With r²SCAN+rVV10, we obtain for a free-standing (101) film of 5 cation layers cut from tetragonal (P42/nmc) HfO2 (indexed on a 3.6 × 3.6 × 5.2 Å cell, with 1 H2O taken up on each face per 45 Å² cell) (remark: not checked against measurements) a cation interlayer relaxation Δd_1,2 vs. bulk (counted from the surface inward, top and bottom averaged) of -0.6 % and a cation interlayer relaxation Δd_2,3 vs. bulk (counted from the surface inward, top and bottom averaged) of -0.1 %.